DFT results

Crystal	Symmetry	Method	Result
monoclinic TaMoS4	Cm, no. 8	r2SCAN+rVV10	electron occupation of the 5d subshell per tantalum atom 3.8; electron occupation of the 4d subshell per molybdenum atom 5.1; occupied Mo 4d band center relative to the valence band maximum -2.89 eV; electron occupation of the 3p subshell per sulfur atom 4.3; occupied S 3p band center relative to the valence band maximum -3.15 eV
monoclinic Na2ThNpN4	P2/m, no. 10	DFT-r2SCAN	electron occupation of the 6d subshell per thorium atom 1.8; occupied Th 6d band center relative to the valence band maximum -2.68 eV; electron occupation of the 5f subshell per thorium atom 0.7; occupied Th 5f band center relative to the valence band maximum -1.60 eV; electron occupation of the 6d subshell per neptunium atom 1.9; occupied Np 6d band center relative to the valence band maximum -2.83 eV
trigonal La6Al2GeS14	P3, no. 143	DFT-r2SCAN	electron occupation of the 5d subshell per lanthanum atom 1.7; electron occupation of the 4f subshell per lanthanum atom 0.2; occupied La 4f band center relative to the valence band maximum -1.44 eV; electron occupation of the 3p subshell per aluminum atom 1.7; electron occupation of the 4s subshell per germanium atom 1.2; occupied Ge 4s band center relative to the valence band maximum -10.09 eV
Ba2Ga4AlGe3	P-4m2	DFT-r2SCAN	electron occupation of the 5p subshell per barium atom 5.9; barium 5p band centre (filled states only, Fermi level at zero) -14.19 eV; electron occupation of the 4s subshell per gallium atom 1.2; gallium 4s band centre (filled states only, Fermi level at zero) -6.53 eV; electron occupation of the 4p subshell per gallium atom 2.2; gallium 4p band centre (filled states only, Fermi level at zero) -3.93 eV
rhombohedral Ba2Mn2PuN6	R-3m, no. 166	DFT-r2SCAN	electron occupation of the 5p subshell per barium atom 5.9; barium 5p band centre (filled states only, Fermi level at zero) -12.97 eV; electron occupation of the 3d subshell per manganese atom 5.2; manganese 3d band centre (filled states only, Fermi level at zero) -4.00 eV; electron occupation of the 6d subshell per plutonium atom 1.8; plutonium 6d band centre (filled states only, Fermi level at zero) -3.92 eV
monoclinic Rb6H2I3Br	C2/m, no. 12	r2SCAN+rVV10	electron occupation of the 4p subshell per bromine atom 5.8; occupied Br 4p band center relative to the valence band maximum -2.18 eV
CaNbSbO6	P-31c	DFT-r2SCAN	electron occupation of the 4d subshell per niobium atom 2.5; occupied Nb 4d band center relative to the valence band maximum -3.18 eV; electron occupation of the 5s subshell per antimony atom 0.7; occupied Sb 5s band center relative to the valence band maximum -7.14 eV; electron occupation of the 5p subshell per antimony atom 1.0; occupied Sb 5p band center relative to the valence band maximum -4.11 eV
cubic YNi4Pt	F-43m, no. 216	DFT-r2SCAN	electron occupation of the 4d subshell per yttrium atom 2.4; yttrium 4d band centre (filled states only, Fermi level at zero) -2.81 eV; electron occupation of the 3d subshell per nickel atom 8.8; nickel 3d band centre (filled states only, Fermi level at zero) -1.77 eV; electron occupation of the 5d subshell per platinum atom 9.0; platinum 5d band centre (filled states only, Fermi level at zero) -3.06 eV
trigonal Hf8C3N3S2	P-3m1, no. 164	DFT-r2SCAN	electron occupation of the 5d subshell per hafnium atom 2.6; hafnium 5d band centre (filled states only, Fermi level at zero) -4.24 eV; electron occupation of the 2p subshell per carbon atom 3.3; carbon 2p band centre (filled states only, Fermi level at zero) -3.86 eV; electron occupation of the 2p subshell per nitrogen atom 4.1; nitrogen 2p band centre (filled states only, Fermi level at zero) -5.98 eV
cubic ScRuPtGa	F-43m, no. 216	DFT-r2SCAN	electron occupation of the 3d subshell per scandium atom 1.9; scandium 3d band centre (filled states only, Fermi level at zero) -3.14 eV; electron occupation of the 4d subshell per ruthenium atom 7.5; ruthenium 4d band centre (filled states only, Fermi level at zero) -2.31 eV; electron occupation of the 5d subshell per platinum atom 8.9; platinum 5d band centre (filled states only, Fermi level at zero) -4.42 eV
monoclinic Ba2LaTe3	C2/m, no. 12	r2SCAN+rVV10	electron occupation of the 5p subshell per barium atom 6.0; barium 5p band centre (filled states only, Fermi level at zero) -14.62 eV; electron occupation of the 5d subshell per lanthanum atom 2.1; electron occupation of the 4f subshell per lanthanum atom 0.2; lanthanum 4f band centre (filled states only, Fermi level at zero) -2.61 eV; electron occupation of the 5s subshell per tellurium atom 1.8
monoclinic LiBaPuO5	C2/c, no. 15	r2SCAN+U	electron occupation of the 5p subshell per barium atom 5.9; occupied Ba 5p band center relative to the valence band maximum -10.33 eV; electron occupation of the 6d subshell per plutonium atom 1.7; occupied Pu 6d band center relative to the valence band maximum -3.18 eV; electron occupation of the 5f subshell per plutonium atom 4.7; occupied Pu 5f band center relative to the valence band maximum -1.85 eV
orthorhombic La2Co5Si4	Fmmm, no. 69	DFT-r2SCAN	electron occupation of the 5d subshell per lanthanum atom 2.3; lanthanum 5d band centre (filled states only, Fermi level at zero) -2.65 eV; electron occupation of the 4f subshell per lanthanum atom 0.2; lanthanum 4f band centre (filled states only, Fermi level at zero) -1.76 eV; electron occupation of the 3d subshell per cobalt atom 8.0; cobalt 3d band centre (filled states only, Fermi level at zero) -2.05 eV
triclinic C17H16O3S	P-1, no. 2	r2SCAN+rVV10	electron occupation of the 2p subshell per carbon atom 2.9; occupied C 2p band center relative to the valence band maximum -4.95 eV; electron occupation of the 1s subshell per hydrogen atom 0.7; occupied H 1s band center relative to the valence band maximum -5.56 eV; electron occupation of the 2p subshell per oxygen atom 4.6; occupied O 2p band center relative to the valence band maximum -4.32 eV
monoclinic TiMn4Ga	C2/m, no. 12	DFT-r2SCAN	electron occupation of the 4p subshell per gallium atom 3.0; gallium 4p band centre (filled states only, Fermi level at zero) -3.34 eV
eta-carbide-type Ti4Cu2O	-	DFT-r2SCAN	electron occupation of the 3d subshell per titanium atom 2.9; titanium 3d band centre (filled states only, Fermi level at zero) -1.83 eV; electron occupation of the 3d subshell per copper atom 9.6; copper 3d band centre (filled states only, Fermi level at zero) -3.88 eV; electron occupation of the 2p subshell per oxygen atom 4.9; oxygen 2p band centre (filled states only, Fermi level at zero) -7.42 eV